formula, space group, system, functional, remark, result
Ge5SSe3Te, R3m, R3m order with 7% unlike pairs, HSE06, -, calculated bandgap 0.24 eV
europium tin zinc telluride (Eu3SnZnTe5), R3m, 0.5 GPa, PET-OMat-S (machine-learned potential), -, cell volume per atom 32.3 Å³/atom
Hg3HfSe2Br6, P21/c, +3.38% shear strain between [100] and [010], AM05, doubtful, harmonic average of the effective mass of holes over crystal directions 2.506 m₀
TlInCdGeTe4, I222, -, HSE06, -, calculated lowest direct band-gap energy E_dir 0.547 eV